crystal & space group & system & method & DOS near E_F (about ±0.4 eV) [states/eV per atom] \\
\hline
MgB2Si2 & P21/c & neutral Mg vacancy, 30-atom cell & r²SCAN & 0.256 \\